Ca3GaAl3 (C2/m); r2SCAN meta-GGA; states at the Fermi level: 0.52 per eV per atom
Tb5Ge3B (P63/mcm); r2SCAN meta-GGA; field gradient Vzz (Ge): 8.57 ×10²¹ V/m²; field gradient's asymmetry (Ge): 0.29; quadrupole coupling size (Ge): 40.6 MHz; highest NQR line (Ge): 6.72 MHz; field gradient Vzz (B): 0.58 ×10²¹ V/m²; field gradient's asymmetry (B): 0.00